PBE predicts that BaScSn in #129 has a net magnetic moment of 0.2 μB per atom.